Simulation summary

Task: estimate the B2GP-PLYP-D3(BJ)//ωB97X-D3(BJ) result for gaseous Ta(SH)4 (name: tetrakis(sulfanyl)tantalum) (remark: not checked against measurements; a ground state's spin is unsure).
Answer: adiabatic electron affinity 1.33 eV and E(neutral) − E(anion) at the anion's equilibrium geometry 1.62 eV

Task: estimate the r2SCAN on HSE06 geometries result for a vacancy of In in zinc-blende InP in F-43m (charge -1, spin 1, about C2v symmetry, nucleus: P with 3 In at 2.56 Å, with the most spin, mean of 2 alike) (remark: a lower, rearranged state exists; the ground state is unsure; the isotropic part lacks core polarization).
Answer: isotropic ³¹P hyperfine coupling constant 190 MHz and dipolar ³¹P hyperfine coupling T (A∥ = A_iso + 2T) 109 MHz

Task: estimate the rev-vdW-DF2 with HSE06 band edges result for gallium-site calcium in gallium arsenide (using elemental reference phases for the atomic chemical potentials) (remark: a lower state may be missing; not checked against measurements).
Answer: defect formation energy at mid-gap 0.47 eV and favored charge state for the Fermi level at the gap center -1 e

Q: What does r2SCAN-D4//ωB97X-D3(BJ) give for electron ionization of gaseous PtBr with loss of a neutral bromine atom to leave Pt⁺ + 2e⁻ (remark: not checked against measurements; includes a large, rough spin-orbit shift)?
A: The thermochemical threshold at 0 K is 12.17 eV.

Q: What does B2GP-PLYP-D3(BJ)//ωB97X-D3(BJ) give for ion-pair production in the gas phase (e + GaHFCl → GaHCl⁺ + F⁻ + e) (remark: not checked against measurements)?
A: The thermochemical threshold at 0 K is 9.59 eV.

Task: estimate the vdW-DF2 result for OH on the bare copper (111) surface (molecular adsorbate, areal density 1.14 nm⁻²) (remark: the same calculation in r2SCAN+rVV10 missed its lab check).
Answer: Ead (negative values indicate attraction to the surface) -2.90 eV

Task: estimate the r2SCAN result for orthorhombic TaCoSi in Pnma (r2SCAN-relaxed structure, b < a < c).
Answer: resistivity–mean free path product for transport along a, constant-λ approximation 75.7 ×10⁻¹⁶ Ω m², (ρ₀λ)_b, constant mean free path 40.8 ×10⁻¹⁶ Ω m², resistivity–mean free path product for transport along c, constant-λ approximation 57.7 ×10⁻¹⁶ Ω m² and ρ×λ figure of merit (constant mean free path, from the isotropic average of the conductivity tensor) 54.5 ×10⁻¹⁶ Ω m²

Task: estimate the optB88-vdW//rev-vdW-DF2 result for the reaction Ti(C2H5)Br3* → Ti(C2H4)Br3* + H* on Al-terminated Al3Ti(110) (remark: the same calculation in rev-vdW-DF2 missed its lab check).
Answer: forward activation barrier from the adsorbed reactant 1.54 eV

Q: What does DD-PBE0 give for one extra H2O molecule (intact or dissociated into two OH groups) in amorphous In-Ga-Zn-O (In:Ga:Zn = 1:3:2) (at a site beside a void where it rests at charge 0 as two hydroxyls, with O bonded to Ga at 1.94 Å, In at 2.32 Å, and O bonded to Ga at 1.89 Å, In at 2.17 Å, Fermi level at the conduction band minimum, against water vapour) (remark: a learned potential made the glass; not checked against measurements, and a related check on crystals missed; without dispersion; one site in one model)?
A: The E_f (q = 0) is -0.50 eV.

Q: What does r2SCAN+rVV10 give for a gain peak (mostly the rock of CH3 bonded to N) in the infrared difference spectrum (after less before, reacting groups only, field normal to the surface, 20 cm-1 line width) of the step O-H* + HfCp(NMe2)3 → O-Hf(C5H5)(NMe2)2* + HNMe2 on α-cristobalite SiO₂(101) surface with 4.9 single silanol groups per nm² (cell area 1.6 nm²) (remark: such values missed their lab check in r2SCAN+rVV10; the product may have lower forms)?
A: The ν̃_harm is 1103 cm-1.

Q: What does HSE06 on r2SCAN geometries give for an In atom (bonded to 5 O; 2.67 Å from the defect) at interstitial H (charge -1; as H on metal; nearest metals Zn at 1.5 Å, Zn at 1.9 Å, Zn at 2.3 Å, In at 2.7 Å and Zn at 3.3 Å) in amorphous mixed oxide of indium, gallium and zinc in the atomic proportions 2:1:2 (remark: such values missed their lab check, which had only other elements; a learned potential made the glass; usually not the lowest form at this charge; includes a lasting rearrangement of the glass)?
A: The ¹¹⁵In NMR quadrupolar coupling parameter C_Q is -327 MHz.

Task: estimate the PBEsol + Landauer transport result for Sn_Al at the Σ5(310)[001] STGB in RuAl (CsCl structure) (solute concentration per unit boundary area: 3.55 nm⁻²) (remark: the same calculation in r2SCAN missed its lab check on pure metals' clean boundaries; may not be converged).
Answer: increase in resistance-area product over the clean boundary 0.090 fΩ m², resistance–area product (RA) 2.34 fΩ m², mean reflection coefficient for electrons 75.4 % and specific Landauer conductance (per unit area) 0.3226 ×10¹⁵ S/m²

Task: estimate the PBEsol ΔSCF on r2SCAN geometries result for a pair made of gallium-site tin and an oxygen interstitial in monoclinic IGZO in P2/m (Ga and Zn ordered in rows, charge -1, atom: Zn with 6 O at 1.88 to 2.30 Å, 1.9 Å from the defect) (remark: such values missed their lab check, which had only other elements).
Answer: ΔEB(Zn 2p) relative to the perfect crystal -0.81 eV

Task: estimate the HSE06 on r2SCAN geometries result for an O atom (neighbours Ga at 1.84 Å (which has 3 O), Ga at 1.88 Å (4 O), In at 2.20 Å (5 O); 2.05 Å from the defect) at an O vacancy (charge +1; the missing O was bonded to 1 In and 2 Ga; nearest metals Ga at 1.5 Å, Ga at 2.0 Å, In at 2.5 Å, Ga at 3.3 Å and Ga at 3.6 Å) in amorphous In-Ga oxide (In:Ga = 1:5) (remark: a learned potential made the glass; this form is never the stable one in HSE06).
Answer: s contribution to the local spin moment in the PAW sphere 0.007 electrons and p-projected spin density integrated over the atomic PAW sphere 0.071 electrons

Q: What does r2SCAN-D4/SMD//B3LYP-D4 give for the aqueous-phase scission of the Si-C linkage by OH⁻ in the Si(OSiH₃)(OH)₂-CH₃ cluster representing an organosilicate low-κ dielectric (1 M etchant, 3 more waters treated explicitly, associative channel) (remark: this method missed its lab check; the change with temperature is unreliable; B3LYP-D4 and ωB97M-V disagree, so the saddle may be misplaced)?
A: The lg(k/s⁻¹) per bond from Eyring theory at 80 °C and c(etchant) = 1 mol/L is -6.6.

Task: estimate the RPBE on rescaled r2SCAN geometries result for an unsupported nanowire of diameter 0.44 nm with its axis along [110], made of cubic rhodium silicide in P2₁3 (modeled as a periodic Rh₄Si₄ cell of 8 atoms) (remark: this method missed its lab check on elements' work functions; partly reconstructed from the ideal cut).
Answer: electron work function 4.11 eV

Task: estimate the r2SCAN result for an O atom (bonded to 2 Ga and 1 Zn; 2.64 Å from the defect) at interstitial H (charge +1; as a hydroxyl; nearest metals Ga at 2.4 Å, Zn at 2.5 Å, Ga at 2.7 Å, Ga at 2.8 Å and Zn at 2.8 Å) in Ga-Zn-O in the amorphous phase (Ga:Zn at. ratio 2:1) (remark: such values missed their lab check; a learned potential made the glass).
Answer: ¹⁷O quadrupole coupling constant (C_Q) 5.51 MHz and η (EFG) 0.60

Task: estimate the r2SCAN+rVV10 result for interstitial W in h-BN in P63/mmc (remark: the spin is unsure; a lower state may be missing).
Answer: no. of unpaired e⁻ (charge +3) 3, no. of unpaired e⁻ (charge +2) 2, no. of unpaired e⁻ (charge +1) 1, no. of unpaired e⁻ (charge 0) 0.0, m_loc(W), q = +3, PAW-sphere projection 2.46 μ_B and m_loc(W), q = +2, PAW-sphere projection 1.64 μ_B

Q: What does scalar-relativistic r2SCAN give for a pair of neutral Y and Tl atoms in vacuum (lowest state found, repulsive part of V(R), classical collision of moving Y with stationary Tl, lab-frame projectile energy) (remark: not checked against measurements)?
A: The Sn at 144 eV is 342 eV Å², the Sn at 431 eV is 648 eV Å², the Sn at 1435 eV is 1230 eV Å² and the Sn at 4305 eV is 2040 eV Å².

Task: estimate the scalar-relativistic PBE0 result for a pair of neutral C and I atoms in vacuum (lowest-energy state found, with respect to the isolated atoms) (remark: not checked against measurements).
Answer: E_int at R = 1.8 Å -2.524 eV and E_int at R = 2 Å -3.107 eV

Task: estimate the PBEsol result for TiO₂ in the rutile structure with Ti partially replaced by Zn and Ta (2 and 4, respectively, in 12 formula units) (lowest arrangement found, stress-free, space group Cmm2, the ideal rutile cell's axes a ≤ b) (remark: the same calculation in PBEsol on the r2SCAN+rVV10 structure missed its lab check).
Answer: optical dielectric constant along the a axis 6.34, high-frequency relative permittivity ε∞ in the b direction 6.34 and ε∞ along c 6.66

Q: What does HSE06 give for a gallium vacancy defect in gallium nitride (charge 0, spin 3/2, about C3v symmetry, nucleus: Ga with 4 N at 1.95 to 1.96 Å, 3.56 Å from the atom with the most spin, mean of 3 alike) (remark: the isotropic part lacks core polarization)?
A: The ⁶⁹Ga isotropic hyperfine coupling is -2.38 MHz and the anisotropic part (A∥ − a_iso)/2 of the ⁶⁹Ga hyperfine interaction is 0.17 MHz.

Q: What does optB88-vdW//rev-vdW-DF2 give for atomic O adsorbed on Rh(211) precovered with 7.5 O per nm² (1.07 nm² cell) (remark: the same calculation in rev-vdW-DF2 missed its lab check on clean surfaces)?
A: The formation energy w.r.t. H₂O(g) + H₂(g) is 1.07 eV and the E_ads − E_ads(clean surface), positive if weaker is 1.04 eV.

Q: What does ωB97X-D3(BJ) give for gaseous SiMe(NCO)⁻ (doublet, anion of: (isocyanato)(methyl)silicon)?
A: The Si–C interatomic distance (central atom to ligand) is 1.946 Å, the R_Si–N is 1.843 Å and the θ(C–Si–N) is 95 degrees.

Q: What does r2SCAN + Boltzmann transport with a constant mean free path give for CaF2-type cobalt disilicide (cell and coordinates from the r²SCAN meta-GGA) (remark: this method missed its lab check)?
A: The ordinary low-field Hall coefficient RH at 295 K (negative for electrons) is 2.23 ×10⁻¹⁰ m³/C.

Task: estimate the B2GP-PLYP-D3(BJ)//ωB97X-D3(BJ) result for electron ionization of gaseous RhI with loss of a neutral iodine atom to leave Rh⁺ + 2e⁻ (remark: not checked against measurements; includes a large, rough spin-orbit shift; an atom's spin-orbit lowering may be too small).
Answer: thermochemical threshold at 0 K 10.04 eV

Task: estimate the ωB97X-V result for the product complex for the gas-phase ligand-exchange reaction Co(CH₂CHCH₂)(CO)₃ + Zn(C₂H₅)₂ → Co(C₂H₅)(CO)₃ + Zn(CH₂CHCH₂)(C₂H₅) (spin singlet).
Answer: Zn–C distance (bond formed in the reaction) 1.96 Å and Mayer bond order of the Zn–C bond formed in the reaction 0.95

Task: estimate the r2SCAN result for nitrogen at a substitutional site in cubic carbon in Fd3̄m (defect charge of -1) (remark: such values missed their lab check).
Answer: C 1s initial-state CLS (binding-energy scale, perfect-crystal reference) of one atom at a distance of 3.1 Å from the defect centre -0.84 eV and initial-state C 1s core-level shift (CLS) in binding energy vs. pristine bulk, mean over 3 atoms 4.2 Å from the defect centre -1.12 eV

Q: What does r2SCAN+rVV10 give for Sr replacing Al at the 180° (101̄0) DW in wurtzite-phase AlN (zigzag inversion domain boundary (IDB*), charge state q = -1, one defect per 93 Å² of wall) (remark: not checked against measurements; a deeper place may be missing; uncorrected for its images' field, which can attract the wall)?
A: The defect-to-DW binding energy (positive means attraction) is 0.095 eV.

Q: What does transition-state theory on ωB97M-V//PBE0-D3(BJ) give for the gas-phase reaction WF4 + NH3 → WF3(NH2) + HF (remark: not checked against measurements; spin-contaminated; the barrier from the reactants' complex may be much higher)?
A: The log10(k′/s⁻¹), with k′ the pseudo-first-order rate constant at 100 Pa co-reactant and 200 °C is -3.7, the log10(k′/s⁻¹), with k′ the pseudo-first-order rate constant at 100 Pa co-reactant and 300 °C is -2.5 and the log10(k′/s⁻¹), with k′ the pseudo-first-order rate constant at 100 Pa co-reactant and 400 °C is -1.7.

Task: estimate the r2SCAN result for Ti dopant at the coincident-lattice interphase boundary between Ru(0001) and body-centred cubic Ta(110) (0.76 nm² of interface per solute atom, supercell with 6:5 surface cells, rotation angle 19.5°, in-plane strains in Ta of 0.2% and -1.8%) (remark: not checked against measurements; an idealized interface, with no sites tried inside the Ta; the conductor would break within itself first).
Answer: solute energy on the Ta cleavage surface minus that on a substitutional site in bulk Ru (negative means segregation) 1.46 eV

Task: estimate the rev-vdW-DF2 result for dissociation of adsorbed Si₂ into 2 adsorbed Si atoms on Al/Co-terminated CoAl(110) (remark: this method missed its lab check).
Answer: forward activation barrier from the adsorbed reactant 0.47 eV